Computed values

Os2TiGe (space group Fm-3m) / DFT (LDA) / volume: 13.6 Å³/atom